Formula  Case  Method  Remark  Result
a free-standing (001) film of 6 cation layers cut from polar orthorhombic (Pca21) ZrO2  polar axis c, 1×2 cell, with 2 × (OH⁻ added on the positive face and H⁺ added on the negative face), doped with 1 Si for Zr per 53 Å² cell, dopants in the outermost cation layer at the polarization's positive face  LDA on r²SCAN+rVV10 geometries  not checked against measurements  Si solution energy E_sol (α-cristobalite as source, monoclinic ZrO2 as by-product) -0.011 eV per Si
m-hafnium dioxide  Mn dopant on a Hf site, charge 0, spin 3/2, about C1 symmetry, nucleus: Hf with 7 O at 2.04 to 2.22 Å, 3.1 Å from the atom with the most spin  PBEsol on HSE06 geometries  -  net unpaired spin inside the atomic Voronoi polyhedron 0.005 electrons
Si (elemental silicon)  As substitutional adjacent to an As substitutional, charge 0, atom: As with 3 Si at 2.35 Å, part of the defect  PBEsol ΔSCF on r²SCAN geometries  such values missed their lab check; one k-point can split like atoms by about 0.3 eV  As 3d XPS chemical shift vs. As on the Si site (q = +1) -1.26 eV
gaseous Ge(SiCl3)Cl3  -  PBE0-D3(BJ)  -  dipole moment 1.57 D; E_HOMO -8.82 eV; calculated ΔE_HOMO-LUMO 6.76 eV; ZPVE 28.1 kJ/mol; S° at T = 298 K 468 J/(mol K); harmonic IR peak position of the most intense band 617 cm-1